Calculated properties

Within hybrid DFT (HSE06), Hg2 O16 Se1 Sm2 W3 [P1, triclinic] (remark: 4f levels left out) is found to have a calculated band gap Eg of 3.9 eV.